Calculated properties

Task: estimate the HSE06 ΔSCF on r²SCAN+rVV10 geometries result for a C atom (in a molecule with no bond to the surface; bonded to 3 H and C; 3.3 Å above the adsorbate-free surface's top heavy atom) of intact adsorbed acetylacetone (enol) on (101)-oriented α-cristobalite SiO2 with surface concentrations of 2.4 × 10¹⁴ OSi(CH3)3/cm² and 2.4 × 10¹⁴ OH/cm² (at a coverage of 0.61/nm²) (remark: its lab check passed, but had no case like this; one of several forms of this termination; at best metastable, as a reacted form is lower).
Answer: C 1s core-level binding energy (CLBE, from the surface's pre-adsorption vacuum level, aligned to one measured peak) 291.12 eV

Q: What does HSE06 ΔSCF on r²SCAN+rVV10 geometries give for a C atom (in C6H18N3Zr; bonded to 3 H and N; one of 6 alike) of reacted Zr(NMe2)4 (split into C6H18N3Zr (on Hf and O) and C2H7N (with H from the slab, with no bond to the surface)) on surface-hydroxylated m-HfO2(-111) (2.3 OH_t and 2.3 OH_br per nm²) (at a coverage of 0.76/nm²) (remark: its lab check passed, but had no case like this; other products may be lower)?
A: The C 1s core-level binding energy (CLBE, from the surface's pre-adsorption vacuum level, aligned to one measured peak) is 290.76 eV.